DFT-PBEsol predicts that the band of the Si-Si stretch of SiH2 bonded to two Si (mixed with the Si-Si stretch of SiH3 bonded to Si; motion of the slab's own bonds; one mode per cell) at the reacting site before the step Si2H5* → SiH* + SiH4(g) (at two bonded surface atoms (Si-Si2H5 and Si-H)) on otherwise H-covered Si(110) (1.3 nm² cell) (remark: not checked against measurements; less sure, as it couples to atoms that were held; rough, from few k-points) has an in-plane IR intensity per cell (x + y) of 11 km/mol.
rev-vdW-DF2 predicts that the band of the Si-O stretch of OH bonded to Si (mixed with the bend of OH bonded to Si; motion of the slab's own bonds; 4 modes per cell) at the reacting site before the step O-H* + SiH2I2 → O-SiH2I* + HI on low-cristobalite SiO<sub>2</sub>(101) (single-silanol coverage: 4.9 nm⁻²) (supercell cross-section 1.6 nm²) (remark: not checked against measurements) has an IR intensity per cell from the dynamic dipole normal to the surface of 320 km/mol.
rev-vdW-DF2 gives the band of the rock of CH3 bonded to Si (the highest in wavenumber of 3 such; 3 modes per cell) at the reacting site after the step O-H* + SiMe3(NMe2) → O-SiMe3* + HNMe2 on hydroxylated monoclinic HfO2(-111), with 2.3 terminal OH and 2.3 bridging OH per nm² (1.3 nm² cell) (remark: not checked against measurements; the product may have lower forms) an IR intensity per cell from the dynamic dipole normal to the surface of 5.1 km/mol.
DFT-PBEsol predicts that the band of the rock of CH3 bonded to Si (mixed with the antisymmetric Si-C stretch of CH3 bonded to Si; the lower in wavenumber of 2 such; 2 modes per cell) at the reacting site after the step O-H* + SiMe3(NMe2) → O-SiMe3* + HNMe2 on amorphous Al<sub>2</sub>O<sub>3</sub> surface model (OH coverage = 7.2 nm⁻²) (supercell cross-section 1.1 nm²) (remark: not checked against measurements; one small patch, and a learned potential made the glass; the product may have lower forms; rough, from few k-points) has an in-plane IR intensity per cell (x + y) of 55 km/mol.
r²SCAN+rVV10 gives the band of the N-H stretch of NH bonded to three Ti (12 modes per cell) on TiN(111), with a full layer of NH in the places of the next N (0.9 nm² cell) (remark: not checked against measurements; an idealized termination) an IR intensity per cell from the dynamic dipole normal to the surface of 9.4 km/mol.
DFT-PBEsol predicts that the band of the scissor of NH2 bonded to Si (one mode per cell) at the reacting site after the step N-H* + SiH3(NiPr2) → N-SiH3* + HNiPr2 on β-Si<sub>3</sub>N<sub>4</sub>(0001) with NH<sub>2</sub> and NH coverages of 6.0 and 6.0 nm⁻² (supercell cross-section 1.5 nm²) (remark: not checked against measurements; the product may have lower forms) has an IR intensity per cell from the dynamic dipole normal to the surface of 26 km/mol.
rev-vdW-DF2 predicts that the band of the bend of NH bonded to three Al (the 3rd highest in wavenumber of 4 such; one mode per cell) at the reacting site after the step N-H* + SiMe3(NMe2) → N-SiMe3* + HNMe2 on AlN(10-10), with one NH2 on each top Al and one H on each top N (0.9 nm² cell) (remark: not checked against measurements; the product may have lower forms) has an IR intensity per cell from the dynamic dipole normal to the surface of 2.7 km/mol.
rev-vdW-DF2 predicts that the band of the umbrella of SiH3 bonded to Ge (one mode per cell) at the reacting site before the step SiH3* → SiH* + H2(g) (at two bonded surface atoms (Ge-SiH3 and Ge-H)) on otherwise hydrogen-terminated Ge(110) surface (supercell cross-section 1.4 nm²) (remark: not checked against measurements) has an IR intensity per cell from the dynamic dipole normal to the surface of 100 km/mol.